{"compound": "In4 Mg1 N5", "space_group": "No. 82", "system": "start: PBEsol", "method": "G₀W₀@PBEsol", "Fermi-level renormalisation factor Z from one-shot GW on PBEsol": 0.57, "reduction in band dispersion at EF by G₀W₀ corrections to PBEsol [%]": 2, "PBEsol+G0W0 occupied QP bandwidth [eV]": 5.36}